MoTeSe (P6_3mc, no. 186) by rev-vdW-DF2 → magnetic moment per atom 0.00 μ_B/atom
MgHg2Cd2Te5 (I-4m2, no. 119) by DFT-r2SCAN → magnetic moment per atom 0.00 μ_B/atom
Sr2GeO4 (P21/c) by DFT-HSE06 → magnetic moment per atom 0.00 μ_B/atom
TmPO4 (I41/amd) by DFT-r2SCAN (remark: 4f moments left out) → magnetic moment per atom 0.00 μ_B/atom
Ti3NbC4 (Cmmm, no. 65) by r2SCAN+rVV10 → magnetic moment per atom 0.00 μ_B/atom
NiPd4Al (Cmmm, no. 65) by DFT-r2SCAN → magnetic moment per atom 0.00 μ_B/atom
Sr2ZnS3 (Pnma, no. 62) by DFT-PBEsol → magnetic moment per atom 0.00 μ_B/atom
K3Hg8In3 (Immm, no. 71) by r2SCAN+rVV10 → magnetic moment per atom 0.00 μ_B/atom
PrThCo4 (R3m, no. 160) by DFT-r2SCAN (remark: 4f moments left out) → magnetic moment per atom 0.00 μ_B/atom
ordered Ga0.75Al0.25N (Pmn2_1, no. 31) by DFT-r2SCAN → magnetic moment per atom 0.00 μ_B/atom
AuTaO3 (C2/m, no. 12) by r2SCAN+rVV10 → magnetic moment per atom 0.00 μ_B/atom
V3O2Te4 (C2/m, no. 12) by r2SCAN+rVV10 (remark: the magnetic order is undecided) → magnetic moment per atom 0.60 μ_B/atom
Sc2Mn2C3 (C2/m, no. 12) by DFT-r2SCAN → magnetic moment per atom 0.00 μ_B/atom
NbWS4 (Pmmn) by rev-vdW-DF2 → magnetic moment per atom 0.00 μ_B/atom
Mn2FeAl (Imm2) by DFT-r2SCAN → magnetic moment per atom 0.00 μ_B/atom
ZrCuAu (I4mm) by DFT-r2SCAN (remark: the magnetic order is undecided) → magnetic moment per atom 0.12 μ_B/atom
TaMoC (C2/m, no. 12) by DFT-r2SCAN → magnetic moment per atom 0.00 μ_B/atom
Na5YO4 (Pmmn, no. 59) by r2SCAN+rVV10 → magnetic moment per atom 0.00 μ_B/atom
dihafnium selenide (P6_3/mmc, no. 194) by r2SCAN+rVV10 → magnetic moment per atom 0.00 μ_B/atom
GaAlTe3 (Cc) by DFT-r2SCAN → magnetic moment per atom 0.00 μ_B/atom
AuIrTe4 (P2/m, no. 10) by r2SCANh → magnetic moment per atom 0.00 μ_B/atom
praseodymium zirconate pyrochlore by DFT-r2SCAN (remark: 4f moments left out) → magnetic moment per atom 0.00 μ_B/atom
TlCl2 (I41/a) by r2SCAN+rVV10 → magnetic moment per atom 0.00 μ_B/atom
ScFe3Si2 (P6/mmm, no. 191) by DFT-r2SCAN → magnetic moment per atom 0.00 μ_B/atom